Simulation summary

* monoclinic hafnium dioxide, fluorine atom occupying an oxygen lattice site paired with a carbon atom occupying an oxygen lattice site (F_O–C_O), charge +2, at a 3-fold site of O, C1 symmetry, atom: the defect's F, with 3 Hf and 4 O as neighbours: DFT-r2SCAN on-site force constant along the stiffest axis (all other atoms fixed) 13.9 eV/Å², self-force constant along the middle principal axis with the rest of the lattice frozen 9.39 eV/Å², self-force constant along the softest principal axis with the rest of the lattice frozen 3.82 eV/Å²
* amorphous TiO2 with 4.1 OH per nm², reaction C4H12NOSi* + H2O → C4H13NOSi + OH* at a full inhibitor layer of bis(dimethylamino)dimethylsilane (bound by SiMe2(NMe2)2 + H* → SiC4H12N* + C2H7N; 2.0 per nm²), 1.46 nm² cell: optB88-vdW//r2SCAN+rVV10 (remark: r2SCAN+rVV10 missed its lab check on layers' densities and losses; a higher saddle may lie on the way; one patch of a glass that a learned potential made) activation energy E_a referenced to the adsorbed state 1.14 eV, apparent barrier (transition state vs. separated reactants) 0.47 eV
* gaseous ZrCp⁻, triplet, anion of: (cyclopentadienyl)zirconium: ωB97M-V//ωB97X-D3(BJ) (remark: the singlet is spin-contaminated, so the true gap is probably about twice this; spin-contaminated) electronic energy difference (singlet minus triplet) 0.30 eV
* diffusion of the interstitial H along the (112)[1-10] symmetric tilt grain boundary in C11b WSi2: DFT-r2SCAN (remark: not checked against measurements) migration energy along [11̄0] 0.72 eV, migration energy along [111̄] 1.20 eV, migration barrier along the easiest direction, referenced to bulk 0.41 eV, migration barrier in the easiest direction minus the bulk's, plus the segregation energy -0.68 eV
* CHCHCHC adsorbate on Ir(111): rev-vdW-DF2 (remark: this method missed its lab check) E_f (vs. CH₄(g), H₂(g)) 3.54 eV
* the gas-phase dissociative ionization e⁻ + SnCl3(OH) → SnCl3 + OH⁺ + 2 e⁻: CCSD(T)//ωB97X-D3(BJ) (remark: not checked against measurements) thermodynamic threshold energy at 0 K 16.65 eV
* C at the Cu(111)/TiN(111) coincidence interface with N-terminated TiN, A = 0.66 nm² per solute, coincidence lattice of 4:3 surface meshes, azimuthal rotation 30°, TiN strained by -2.4% and -2.4%: DFT-PBEsol (remark: the same calculation in r2SCAN missed its lab check; an idealized interface, with no sites tried inside the TiN) Rice-Wang change in cleavage work per impurity atom (negative when embrittling), impurity left on the TiN side of the cleaved interface -2.70 eV
* rutile-structured TiO₂ with 2 yttrium substituted for titanium and 1 missing oxygen atom per 8 formula units, pseudomorphic (110) film on RuO₂, lowest-energy arrangement identified, monoclinic Cm: DFT (LDA) (remark: not checked against measurements; the rutile cell is partly reconstructed; for one orientation of the dopants) computed bandgap 2.70 eV
* the second intermediate in the aqueous cleavage of the Si-N bond of Si(NH2)2(OH)-NHSiH3 (a cluster model of silicon nitride) by two HF, 3 further explicit waters, etchant at 1 mol/L, its parts already together, associative path; at this point: adduct: B3LYP-D4/C-PCM Si–N distance to the leaving group 1.716 Å, Si–F bond distance (new bond) 1.709 Å, angle θ between the newly formed bond and the bond to the leaving group (LG) 92 deg
* reaction Ti(HN(CH3)2)(N(CH3)2)2Cp(NH)* → Ti(N(CH3)2)2Cp(NH)* + HN(CH3)2* on N/Ti-terminated TiN(100): optB88-vdW//rev-vdW-DF2 (remark: this method puts whole depositions too far uphill) ΔE of reaction with adsorbates at infinite separation -0.54 eV
* bare Mo(110), tricarbonyl(trimethylenemethane)ruthenium adsorbed on a full inhibitor layer of aniline (bound by aniline → C6H6N* + ½ H2; 2.6 per nm²), 1.54 nm² cell: transition-state theory on r2SCAN+rVV10 (remark: not checked against measurements; with estimated vibrations) lg(k_des/s⁻¹), molecular desorption, T = 150 °C 12.4
* clean C54-TiSi₂(001), reaction HfCl4 → HfCl3* + Cl* at a full inhibitor layer of butanethiol (bound by BuSH → C4H9S* + H*; 5.1 per nm²), 1.57 nm² supercell: rev-vdW-DF2//r2SCAN+rVV10 (remark: not checked against measurements; other bonds change too; the inhibitors move aside, over an unknown barrier; the slab has a lower form) ΔE_rxn (separated reactants → adsorbed products) 1.32 eV
* beta-trisilicon tetranitride, carbon atom occupying a nitrogen lattice site (C_N), site: N, Wyckoff 2c (3-fold axis), charge state: -1: DFT-r2SCAN on-site IFC of C (softest axis) 8.5 eV/Å², on-site force constant of C along the intermediate principal axis 46.6 eV/Å², on-site spring constant k_max of carbon in the direction of greatest stiffness 46.6 eV/Å²
* a-InGaZnO₄ (low density, 4.75 g/cc), O atom (bonded to 2 In, 1 Ga and 1 Zn; 3.63 Å from the defect) at an O vacancy (charge +2; the missing O was bonded to 3 In and 1 Ga; nearest metals In at 2.0 Å, Ga at 2.2 Å, In at 2.4 Å, In at 2.8 Å and Zn at 3.5 Å): DFT-r2SCAN (remark: not checked against measurements; a learned potential made the glass; without the cell's charged background, about 0.2 eV higher per unit of positive charge; with the core hole its sign may differ) initial-state ΔBE(O 1s) vs. the O mean in the defect-free film 0.42 eV, initial-state O 1s core-level binding energy shift relative to the same atom in the defect-free structure -0.10 eV
* elemental silicon, substitutional nitrogen atom paired with a substitutional gold atom (N_Si–Au_Si), Cs geometry, charge q = +1: RPBE at r2SCAN's lattice average N–Si bond length (3 bonds of the defect N, 64-site supercell, single k-point) 1.871 Å
* gas-phase dissociation SiF3(dmp) → SiF2(dmp) + F, dmp: 3-dimethylaminopropyl: PBE0-D3(BJ)//ωB97X-D3(BJ) (remark: not checked against measurements) BDE at 0 K 6.57 eV
* the aqueous cleavage of the Si-O bond of SiF3-OPO(OH)2 (a cluster model of phosphosilicate glass) by F⁻, 3 further explicit waters, etchant at 1 mol/L, associative path: PBE0-D3(BJ)/SMD//B3LYP-D4 (remark: this method missed its lab check) activation free energy at 25 °C (largest rise from the reactants or any earlier minimum, on or off the pathway) 32.6 kJ mol⁻¹, decadic logarithm of the Eyring–Polanyi rate per bond in s⁻¹ at 25 °C with etchant at 1 mol dm⁻³ 7.1
* ruthenium metal (No. 194), Hᵢ diffusion, (001) in-plane diffusion, the slowest direction, tunnelling not included: r2SCAN+rVV10 + harmonic transition-state theory on rescaled r2SCAN geometries and vibrations (remark: the same calculation in r2SCAN missed its lab check on activation energies) common logarithm of the diffusion constant in m² s⁻¹ at 100 °C -16.3, common logarithm of the diffusion constant in m² s⁻¹ at 400 °C -11.7, common logarithm of the diffusion constant in m² s⁻¹ at 800 °C -9.6, effective activation energy of diffusivity, −k_B d(ln D)/d(1/T), at 400 °C 0.76 eV, log₁₀ of the diffusivity prefactor in m²/s at 400 °C -6.0
* Br loss from Ta(NH₂)Br* to give Ta(NH₂)* and Br* on the N-terminated (101̄1) facet of epsilon-TaN: RPBE//rev-vdW-DF2 (remark: this method puts whole depositions too far uphill) ΔE of reaction with adsorbates at infinite separation 0.38 eV
* the second transition state in the aqueous cleavage of the Si-O bond of Si(OH)2-O in the ring Si(OH)2O(SiH2O) (a cluster model of strained SiO2) by OH⁻, 3 further explicit waters, etchant at 1 mol/L, associative path; at this point: H transfer: B3LYP-D4/C-PCM Si–O distance to the leaving group 1.726 Å, magnitude of the imaginary wavenumber 752 cm-1
* a free-standing (100) film of 6 cation layers cut from monoclinic (P21/c) Hf0.5Zr0.5O2, Hf and Zr in alternate planes, with 1 HF taken up on each face per 27 Å² cell: r2SCAN+rVV10 (remark: not checked against measurements) average bond length in cation layer 1 from the surface (averaged over both surfaces) 2.091 Å, average bond length in cation layer 2 from the surface (averaged over both surfaces) 2.133 Å, average bond length in cation layer 3 from the surface (averaged over both surfaces) 2.134 Å
* (101) surface of α-cristobalite SiO₂ with a single-silanol density of 4.9 nm⁻², C atom (in C6H15HfN2; bonded to 3 H and N; one of 2 alike) of the adsorbed product of the step O-Hf(NEtMe)3* → O-Hf(NEtMe)(NMeCHMe)* + HNEtMe (earlier: Hf(NEtMe)4 binds at O-H and loses NEtMe as HNEtMe), adsorbate coverage of 0.61 per nm²: PBEsol ΔSCF on r2SCAN+rVV10 geometries (remark: not checked against measurements; the product may have lower forms) C 1s core-electron binding energy (CEBE) relative to that of C with 3 H and one N as bonded neighbors in the free TEMAH molecule -0.19 eV
* the reaction Al(iPr-amd)(C2H5)* → Al(C2H5)* + iPr-amd* on Al/Co-terminated CoAl(110), iPr-amd: N,N'-diisopropylacetamidinate: optB88-vdW//rev-vdW-DF2 (remark: the same calculation in rev-vdW-DF2 missed its lab check) forward barrier E_a,fwd, referenced to the adsorbed reactant 0.60 eV
* NbC (Fm-3m), Co on Nb's site, rich limits set by the pure elements or spontaneous vacancies, ignoring other compounds: optB86b-vdW on r2SCAN geometries (remark: not checked against measurements) heat of solution of bulk cobalt at the Nb-rich limit 2.61 eV, heat of solution of bulk cobalt at the C-rich limit 2.48 eV